LaPtGe2 (space group Cmcm) was studied in r2SCAN, where its highest mode slope equals 3.5 cm-1/GPa, its highest mode Gruneisen parameter equals 1.61, its least Gruneisen parameter of modes from 50 cm-1 equals 0.3 and its bulk modulus equals 105 GPa.
Al2(SeO4)3 (space group R-3) (at 600 K) was studied in r2SCAN, where its lattice thermal conductivity equals 1.6 W/(m K), its isotopically pure lattice thermal conductivity equals 1.6 W/(m K), its lattice thermal conductivity in 100 nm grains equals 1.5 W/(m K), its lattice thermal diffusivity equals 0.57 mm²/s, its isochoric heat capacity equals 2.80 MJ/(m³ K) and its heat capacity weighted anharmonic linewidth percent of frequency equals 6.1.
Within r2SCAN, orthorhombic YScSe3 (space group Pnma) (evaluated at temperature T = 300 K) is found to have a cubic forces at classical thermal displacements percent of harmonic of 18, a four phonon percent of heat carrying phonons scattering of 17 and a tunnelling percent of conductivity of 17.
Within r2SCAN, trigonal SrIr2P2 (space group P3221) is found to have a mean linear thermal expansion at 300 K of 6.9 ppm/K, a mean linear thermal expansion from 300 to 1000 K of 7.5 ppm/K, a fully quasi harmonic thermal expansion at 300 K of 7.2 ppm/K, a mean Gruneisen parameter at 300 K of 1.47, a thermal pressure at 300 K of 2.9 MPa/K and a zero point swelling of 0.39 % of volume.
rhombohedral ZrSnO3 (space group R-3) (evaluated at temperature T = 600 K) was studied in r²SCAN+rVV10, where its frequency below which heat is carried (50%) equals 40 cm-1 and its frequency below which heat is carried (90%) equals 107 cm-1.
Within r²SCAN with spin–orbit coupling, positive charge carriers (holes) in tetragonal Ba2Sc2O5 (space group P4/mmm) is found to have a Seebeck coefficient at 300 K (doping 1e+18 per cm³) of 599 μV/K, a Seebeck coefficient at 300 K (doping 1e+19 per cm³) of 401 μV/K, a Seebeck coefficient at 300 K (doping 1e+20 per cm³) of 208 μV/K and a Seebeck coefficient at 300 K (doping 1e+21 per cm³) of 83 μV/K.
Within r²SCAN+rVV10, monoclinic HgCd2Se3 (space group Cc) (evaluated at temperature T = 300 K) is found to have a frequency below which heat is carried in 100 nm grains (50%) of 39 cm-1 and a frequency below which heat is carried in 100 nm grains (90%) of 96 cm-1.
monoclinic Cu2ZnSiSe2S2 (space group C2) (evaluated at temperature T = 300 K) was studied in r2SCAN, where its frequency below which heat is carried in 100 nm grains (50%) equals 46 cm-1 and its frequency below which heat is carried in 100 nm grains (90%) equals 88 cm-1.
hexagonal La3FeInS7 (space group P63) was studied in r2SCAN, where its mean on site force constant (La) equals 108 N/m, its mean on site force constant (Fe) equals 59 N/m, its mean on site force constant (In) equals 178 N/m and its mean on site force constant (S) equals 102 N/m.
Within r2SCAN, hexagonal La5Sn3 (space group P63/mcm) (remark: without LO-TO splitting) is found to have a highest zone-center phonon frequency of 138 cm-1.
Within r²SCAN+U and HSE06, CaLaFeTiO6 (space group Pc) is found to have an elastic constant (C46) of -0.9 GPa.
Within HSE06 with spin–orbit coupling, CrB-type TaB is found to have a undoped Seebeck coefficient (c, 300 K) of -11 μV/K, a undoped Seebeck coefficient (c, 600 K) of -21 μV/K and a undoped Seebeck coefficient (c, 900 K) of -28 μV/K.
tetragonal Ba4Fe2S4I5 (space group I4/m) (evaluated at temperature T = 600 K) was studied in r²SCAN+rVV10, where its cubic forces at classical thermal displacements percent of harmonic equals 27, its four phonon percent of heat carrying phonons scattering equals 18 and its tunnelling percent of conductivity equals 28.
LuV6Sn6 (space group P6/mmm) was studied in PBEsol with spin–orbit coupling, where its plasma energy equals 1.8 eV, its root mean square Fermi speed equals 0.29 ×10⁶ m/s, its states of both spins at Fermi level equals 0.26 per eV per atom, its electron phonon coupling lambda equals 0.25, its transport electron phonon coupling equals 0.35 and its phonon energy below which half of the transport coupling lies equals 5.0 meV.
sillimanite (Al2SiO5) was studied in r2SCAN (remark: without LO-TO splitting), where its highest zone-center phonon frequency equals 1179 cm-1.
monoclinic CsNa2Be6(BO3)5 (space group C2) was studied in r2SCAN, where its vibrational free energy (50 K) equals 111 meV/atom, its vibrational free energy (100 K) equals 109 meV/atom, its vibrational free energy (200 K) equals 103 meV/atom, its vibrational free energy (298 K) equals 91 meV/atom, its vibrational free energy (600 K) equals 27 meV/atom and its vibrational free energy (1000 K) equals -105 meV/atom.
orthorhombic CaAl2Se4 (space group Cccm) was studied in r²SCAN and r²SCAN+rVV10, where its electronic permittivity equals 5.38, its ionic permittivity equals 5.15, its refractive index equals 2.32, its birefringence equals 0.159, its reflectance below the gap equals 0.158 and its electronic polarisability equals 24.7 Å³ per formula unit.
orthorhombic ZnSeO3 (space group Pnma) (evaluated at temperature T = 300 K) was studied in r2SCAN, where its lattice thermal conductivity (a) equals 2.0 W/(m K), its lattice thermal conductivity (b) equals 2.2 W/(m K) and its lattice thermal conductivity (c) equals 1.8 W/(m K).
monoclinic Sr4Zr4O11 (space group Pm) was studied in r2SCAN (remark: without LO-TO splitting), where its highest zone-center phonon frequency equals 778 cm-1.
Positive charge carriers (holes) in rhombohedral BiAlO3 (space group R3m) was studied in r²SCAN with spin–orbit coupling, where its Seebeck coefficient at 600 K (doping 1e+18 per cm³) equals 677 μV/K, its Seebeck coefficient at 600 K (doping 1e+19 per cm³) equals 480 μV/K, its Seebeck coefficient at 600 K (doping 1e+20 per cm³) equals 291 μV/K and its Seebeck coefficient at 600 K (doping 1e+21 per cm³) equals 167 μV/K.
BaSrTi2N4 (space group P4mm) was studied in r2SCAN, where its mean on site force constant (Ba) equals 110 N/m, its mean on site force constant (Sr) equals 80 N/m, its mean on site force constant (Ti) equals 386 N/m and its mean on site force constant (N) equals 197 N/m.
monoclinic Rb6Si2O7 (space group P21/c) was studied in r2SCAN, where its rms displacement at 298 K (O, a) equals 0.134 Å, its rms displacement at 298 K (O, b) equals 0.120 Å and its rms displacement at 298 K (O, c) equals 0.137 Å.
Within r²SCAN with spin–orbit coupling, conduction-band electrons in cubic ZnIr2Se4 (space group Fd-3m) (remark: The undoped crystal's own electrons and holes change the coefficient by 10 μV/K or more up to 10¹⁹ per cm³ at 900 K, and the second set's often at heavier doping and lower temperature too. Those values hang on the gap, and on giving electrons and holes the same relaxation time. r2SCAN usually makes a gap too narrow. HSE06 gives these bands a gap of 1.59 eV) is found to have a Seebeck coefficient at 600 K (doping 1e+18 per cm³) of -605 μV/K, a Seebeck coefficient at 600 K (doping 1e+19 per cm³) of -410 μV/K, a Seebeck coefficient at 600 K (doping 1e+20 per cm³) of -224 μV/K and a Seebeck coefficient at 600 K (doping 1e+21 per cm³) of -103 μV/K.
orthorhombic BaSrMgP2 (space group Cmc21) was studied in r²SCAN+rVV10 and r²SCAN, where its mean longitudinal polar phonon equals 34 meV.
MnPt3O8 (space group R-3m) (at 300 K) was studied in r²SCAN+rVV10, where its cubic forces at classical thermal displacements percent of harmonic equals 12, its four phonon percent of heat carrying phonons scattering equals 3 and its tunnelling percent of conductivity equals 0.00.
monoclinic CrW2Te2Se4 (space group Pc) (evaluated at temperature T = 300 K) was studied in r²SCAN+rVV10, where its cubic forces at classical thermal displacements percent of harmonic equals 14, its four phonon percent of heat carrying phonons scattering equals 5 and its tunnelling percent of conductivity equals 1.
Within r2SCAN, rhombohedral ordered Sr0.5Ca0.5F (space group R-3m) (remark: may be too low, without LO-TO splitting) is found to have a highest phonon frequency of 345 cm-1.
tetragonal MgGa2SnAs4 (space group I-42m) was studied in r²SCAN+rVV10, where its vibrational free energy (50 K) equals 32 meV/atom, its vibrational free energy (100 K) equals 28 meV/atom, its vibrational free energy (200 K) equals 9 meV/atom, its vibrational free energy (298 K) equals -21 meV/atom, its vibrational free energy (600 K) equals -154 meV/atom and its vibrational free energy (1000 K) equals -391 meV/atom.
Within r²SCAN with spin–orbit coupling, electrons in C2H10Li2N2O8S2 (space group C2/c) is found to have a Seebeck coefficient at 600 K (doping 1e+18 per cm³) of -598 μV/K, a Seebeck coefficient at 600 K (doping 1e+19 per cm³) of -400 μV/K, a Seebeck coefficient at 600 K (doping 1e+20 per cm³) of -206 μV/K and a Seebeck coefficient at 600 K (doping 1e+21 per cm³) of -55 μV/K.
Within r2SCAN, orthorhombic La2TeO6 (space group P212121) is found to have an isochoric specific heat at 298 K of 0.350 J/(g K).
cubic TiV3N4 (space group Pm-3m) was studied in r2SCAN, where its highest mode slope equals 3.1 cm-1/GPa, its highest mode Gruneisen parameter equals 1.51, its least Gruneisen parameter of modes from 50 cm-1 equals 0.16 and its bulk modulus equals 280 GPa.
monoclinic Ba2V3O8(OH) (space group P21/m) was studied in HSE06, where its electronic permittivity equals 3.66, its refractive index equals 1.91, its birefringence equals 0.080, its reflectance below the gap equals 0.098 and its electronic polarisability equals 23.0 Å³ per formula unit.